First-principles data

Within r2SCAN meta-GGA, a Si₃≡C• defect near the nitrided SiO2/4H-SiC interface on the (0001) and (000-1) faces (1.0 Å into the 4H-SiC from interface 2, the C face, (000-1), of 4H-SiC against nitrided SiO2) (remark: one site in one model; the same calculation in HSE06 failed its lab check) is found to have a (0/-1) charge transition level above the VBM of 4H-SiC of 1.33 eV.